- arsenic vacancy near the Al$_2$O$_3$/In$_{0.5}$Ga$_{0.5}$As(110) interface, IF 2, lower (110) In$_{0.5}$Ga$_{0.5}$As face against Al$_2$O$_3$, depth 9.1 Å in In$_{0.5}$Ga$_{0.5}$As, NN: 2 Ga, 2 In: HISS (remark: one site in one model; one charge is only metastable; the same calculation in HSE06 missed its lab check) (+3/+1) charge transition level above the VBM of In$_{0.5}$Ga$_{0.5}$As -0.11 eV, (+2/+1) charge transition level above the VBM of In$_{0.5}$Ga$_{0.5}$As -0.40 eV, (+1/0) charge transition level above the VBM of In$_{0.5}$Ga$_{0.5}$As 0.99 eV, (+1/-1) charge transition level above the VBM of In$_{0.5}$Ga$_{0.5}$As 0.95 eV, (0/-1) charge transition level above the VBM of In$_{0.5}$Ga$_{0.5}$As 0.90 eV, (-1/-2) charge transition level above the VBM of In$_{0.5}$Ga$_{0.5}$As 1.32 eV